Crystal, Symmetry, Case, Theory, Remark, Result
amorphous Ga-Zn oxide (Ga:Zn = 1:5), -, "Zn atom (bonded to 4 O; 3.61 Å from the defect) at an O vacancy (charge 0; the missing O was bonded to 4 Zn; nearest metals Zn at 1.5 Å, Zn at 1.8 Å, Zn at 1.9 Å, Zn at 2.5 Å and Zn at 3.3 Å)", DFT-r2SCAN, not checked against measurements; a learned potential made the glass; with the core hole its sign may differ, "Zn 1s binding energy shift without final-state effects, relative to the Zn average in the defect-free film -0.24 eV; Zn 1s binding energy shift in the initial-state approximation, relative to the same atom without the defect 0.29 eV"
a free-standing (112) film of 8 cation layers cut from tetragonal (P42/nmc) HfO2, -, "indexed on a 3.6 × 3.6 × 5.2 Å cell, with 1 × (O replaced by NH) on each face per 36 Å² cell", HSE06 on r²SCAN+rVV10 geometries, this method missed its lab check; it may have no barrier to the lower form; sensitive to the arrangement of H; only metastable; the k-mesh can miss a band edge, mean bulk-based ionization potential (IP) of the top and bottom surfaces 7.16 eV
rupture of the Ti–O linkage of Ti(OSiH₃)₂(OH)–OSiH₃ (a molecular model of titanium silicate) on reaction with HF in water, -, "plus 3 explicit H2O, etchant conc. 1 M, route beginning with attachment of the incoming group to the metal", ωB97M-V/SMD//B3LYP-D4, "this method missed its lab check; includes the metal's uptake of water; the metal may hold too few waters; forms with a further bridge, which can be much lower, were left out", ΔE_elec of the product complex vs. separated reactants -85.3 kJ mol⁻¹
wurtzite GaN, -, "B incorporated on the Ga sublattice adjacent to a Ga vacancy, charge -1, C1 symmetry, local vibrational mode: the 2nd highest of 6 found about its light atoms", DFT-r2SCAN, may lie within the host's longitudinal optical band, kinetic energy distribution (KED) fraction for one nitrogen atom in the vicinity of the defect 0.33; fraction of the mode's kinetic energy localized on the defect's B atom 0.20; fractional contribution to the kinetic energy of the mode from one nitrogen atom located 1.59 Å from the defect boron 0.07; fractional contribution to the kinetic energy of the mode from one nitrogen atom located 1.66 Å from the defect boron 0.07; fractional contribution to the kinetic energy of the mode from one nitrogen atom located 1.64 Å from the defect boron 0.04; fractional contribution to the kinetic energy of the mode from one nitrogen atom located 1.68 Å from the defect boron 0.02
inward fluorine diffusion at NiSi₂(111) (Si-terminated), -, "F coverage 5.9 nm⁻² (3 per cell), least strongly bound atom, lowest-energy subsurface site at depth ≤ 2.58 Å → lowest-energy site at depth 2.58–5.16 Å, others stay on the surface", BEEF-vdW on rescaled rev-vdW-DF2 geometries, "not checked against measurements; a whole plane shifted sideways, so it may depend on the slab's size", overall activation barrier Ea (not ZPE-corrected) 0.92 eV
amorphous InGaZnO_x (In/Ga/Zn molar ratio 3/1/2), -, "Ga atom (with a share of the trapped electrons; neighbours O at 1.86, 1.87 and 2.00 Å; nearest metal In at 2.68 Å; 2.76 Å from the defect) at interstitial H (charge -1; as a hydroxyl; nearest metals Zn at 2.6 Å, In at 2.8 Å, Ga at 2.8 Å, In at 2.8 Å and Zn at 2.9 Å)", HSE06 ΔSCF on r²SCAN geometries, "not checked against measurements; a learned potential made the glass; it may ionize in a larger cell; metals trap two of the electrons, and in HSE06 such forms are almost never as stable as charge +1; without the cell's charged background, about 0.2 eV higher per unit of positive charge", Ga 2p core-level shift (CLS) from the mean Ga binding energy in the pristine film -0.98 eV
CH* → C* + H* on O-precovered Ir(111) (9.7 O atoms/nm²), -, surface cell area 1.03 nm², optB88-vdW//rev-vdW-DF2, "the same calculation in rev-vdW-DF2 missed its lab check on clean surfaces' barriers; the layer rearranges into a higher form than its reference, and a lower one may exist; the barrier may be too high, as the path starts above the reactants' lowest state; the search may have missed a lower arrangement of the layer", Ea from the adsorbed reactant 1.71 eV; reverse activation barrier from the separately adsorbed products 0.11 eV
"Ru(0001), with a quarter layer of O in hcp hollows (2×2)", -, "C atom (in C13H17HfO; bonded to 3 H and C; 1.7 Å above the adsorbate-free surface's top heavy atom) of reacted Hf(MeCp)2Me(OMe) (split into C13H17HfO (on O) and CH3 (on Ru)), coverage 0.57 per nm²", PBEsol ΔSCF on r²SCAN+rVV10 geometries, not checked against measurements; other products may be lower, "core-level C 1s binding-energy shift (relative to C bonded to 3 H and C in gaseous Hf(MeCp)2Me(OMe), after adding the adsorbate-free surface's work function) -0.78 eV"
polar orthorhombic (Pca21) Hf₀.₅Zr₀.₅O₂ with Al on 3.12% of the cation sites and H on 1.56% of the anion sites, -, "stress-free, one Zr₁₆Hf₁₅AlO₆₃H SQS, most favourable unconstrained ferroelectric reversal path identified in a cell of 32 f.u.", HSE06 on r²SCAN+rVV10 geometries, -, calculated band-gap energy (at the transition state) 5.89 eV
antipolar Pbca Hf₀.₅Zr₀.₅O₂ (001) slab in vacuum (6 cation layers), -, "orientation given in the axes of a 10.0 × 5.2 × 5.1 Å cell, Hf planes alternating with Zr planes, 2 HF per surface, in-plane cell area 53 Å²", PBEsol on r²SCAN+rVV10 geometries, not checked against measurements; sensitive to the arrangement of H, magnitude of the vacuum-level offset between the two faces 0.00 eV
F ingress at the Si-terminated (112) face of MoSi₂ (tetragonal), -, "F coverage 9.7 nm⁻² (8 per cell), least strongly bound atom, lowest-energy subsurface site at depth ≤ 2.15 Å → lowest-energy site at depth 2.15–4.3 Å, others stay on the surface", BEEF-vdW on rescaled rev-vdW-DF2 geometries, "not checked against measurements; a whole plane shifted sideways, so it may depend on the slab's size; a lower route may have been missed", overall activation barrier Ea (not ZPE-corrected) 1.28 eV
exit-channel complex of the gas-phase RhF₆ + TiCl₄ → RhClF₅ + TiCl₃F ligand exchange, -, quartet electronic state, ωB97M-V//ωB97X-D3(BJ), not checked against measurements, enthalpy change from the free reactants at 298 K -226.2 kJ mol⁻¹
zinc-blende CdTe, -, "Ag incorporated on the Cd sublattice adjacent to the H interstitial, 0 charge state, C_3v configuration", RPBE at r²SCAN's lattice, -, defect bond length d_H-Te from a single-k-point calculation in the 64-site supercell 1.717 Å
amorphous InGaZnO_x (In/Ga/Zn molar ratio 1/4/1), -, "Ga atom (bonded to 4 O and 1 H; to 4 O without the defect; 1.86 Å from the defect) at interstitial H (charge -1; as H on metal; nearest metals In at 1.9 Å, Ga at 1.9 Å, Zn at 2.6 Å, Ga at 2.8 Å and Zn at 3.1 Å)", HSE06 on r²SCAN geometries, "such values missed their lab check; a learned potential made the glass; usually not the lowest form at this charge; includes a lasting rearrangement of the glass; the sign means little, as η is near 1", quadrupole interaction constant C_Q of the ⁷¹Ga nucleus -13.0 MHz
gaseous IrOI, -, name: iodooxoiridium, binary-encounter-Bethe (BEB) theory on Hartree-Fock orbitals with an ωB97M-V threshold, not checked against measurements; its ionization threshold is unsure; a ground state's spin is unsure; spin-contaminated, electron-impact total ionization cross section (TICS) at 10 eV 0.0407 Å²
"Zn_2/TiO₂(110) (rutile, clean surface)", -, lowest-energy 3D or upright configuration, r²SCAN+rVV10, depends on the slab's thickness, shortest intracluster Zn–Zn distance 2.43 Å; distance to the nearest surface O atom 2.01 Å; sum of the Bader charges of the cluster atoms 0.89 e; net spin magnetization of the cluster by Hirshfeld partitioning 0.7 μ_B; cluster adhesion energy referenced to the unrelaxed gas-phase cluster in its supported shape (positive means bound) 1.27 eV
HCl-modified (0.9 nm⁻²) reconstructed a-InGaZnO₄ surface with OH, -, "recoil ejection of InCl from the surface, InCl recoiling as a unit along the outward normal, bound to the surface by 5 In–O bonds, its In initially 1.94 Å below the uppermost atom, 1.16 nm² supercell at 0 K", DFT-r2SCAN, not checked against measurements; a learned potential made the glass, unrelaxed removal energy of neutral InCl (all atoms fixed) 8.14 eV
galena (PbS), Fm3̄m, I incorporated on the S sublattice, r²SCAN+rVV10 with HSE06 band edges + a hydrogenic model with r²SCAN's band mass, "spin-orbit coupling matters here, and is left out; this method missed its lab check", ε(+/0) − Ev 0.80 eV; Ec − ε(+/0) 0.00 eV
ZrSi₂, Cmcm, "bound P–vacancy pair, with the vacancy on the Si site,, lowest in energy of the symmetry-distinct Si sites, P coordination: 2 Si + 6 Zr", DFT-r2SCAN, not checked against measurements, binding energy of interstitial phosphorus to the vacancy excluding ZPE (positive for attraction) 3.91 eV; interstitial P–vacancy binding energy including zero-point energy (positive = attractive) 3.90 eV
(101) surface of α-cristobalite SiO₂ with 4.9 Q³ silanols/nm², -, "band of the antisymmetric C-H stretch of CH3 bonded to N (the lower in wavenumber of 2 such; 4 modes per cell) at the reacting site after the step O-SiMe3* + SiH(NMe2)3 → O-SiH(NMe2)2* + SiMe3(NMe2) (earlier: SiMe3(NMe2) binds at O-H and loses NMe2 as HNMe2), cell area 1.6 nm²", r²SCAN+rVV10, the product may have lower forms, bond length averaged over the stretching bonds 1.097 Å; longitudinal interatomic force constant (Cartesian IFC) of the bond 28.5 eV/Å²
reaction NbCp(CO)4(g) + 4 SiH3Cl(g) → NbSi2(s) + 2 SiH2Cl2(g) + 5/3 CH3CCH(g) + 4 CO(g) + 19/6 H2(g), -, -, ωB97M-V with measured sublimation enthalpies and rev-vdW-DF2's formation energy of the solid, this method missed its lab check, reaction enthalpy at 298 K 1.64 eV
gaseous Ru(C6H6)2, -, name: bis(benzene)ruthenium, binary-encounter-Bethe (BEB) theory on G0W0 levels//ωB97X-D3(BJ), not checked against measurements, electron-impact total ionization cross section (TICS) at 50 eV 37.0 Å²; electron-impact total ionization cross section (TICS) at 70 eV 38.3 Å²; electron-impact total ionization cross section (TICS) at 100 eV 36.9 Å²; electron-impact total ionization cross section (TICS) at 200 eV 28.9 Å²; electron-impact total ionization cross section (TICS) at 500 eV 16.8 Å²; electron-impact total ionization cross section (TICS) at 1000 eV 10.2 Å²
As₂Se₃, C2/m, "Sc incorporated on the As sublattice, Wyckoff letter i, multiplicity 4, bonded to 6 Se, mean bond length 2.68 Å", r²SCAN+rVV10 with HSE06 band edges, a further charge may be stable; this method missed its lab check, only stable charge state q 0.00 e
the aqueous cleavage of the Si-N bond of Si(NHSiH3)(NH2)2-NHSiH3 (a cluster model of silicon nitride) by water, -, "3 further explicit waters, in pure water, associative path", ωB97M-V/SMD//B3LYP-D4, this method missed its lab check, "relative electronic energy of intermediate 3 (adduct, separated reactants as zero) -18.7 kJ mol⁻¹"